transition-state theory on optB88-vdW//r²SCAN+rVV10 run on amorphous SiO2 with 4.1 OH/nm², reaction O-H* + RuCpEt(CO)2 → O-Ru(C5H5)(CO)2* + C2H6 (RuCpEt(CO)2 = dicarbonyl(cyclopentadienyl)(ethyl)ruthenium), 10 Pa gas pressure, 1.45 nm² cell (remark: not checked against measurements; one patch of a glass that a learned potential made; the slab has a lower form) finished: log10 of the rate constant of desorption of the gaseous product in s⁻¹ (250 °C) = 12.7